Simulation summary

bare Ir(111) following oxygen adsorption, 7.9 × 10¹⁴ cm⁻² O added (periodic surface cell, 0.76 nm² in area) was studied in r²SCAN+rVV10 (remark: from a provisional projection), where its baseline mean ICOHP per surviving Ir–Ir back bond, prior to modification, surface Ir that goes on to bond 1 added O equals -1.53 eV and its post-modification mean ICOHP of surviving Ir-Ir back bonds at surface Ir bonded to 1 added O equals -1.36 eV.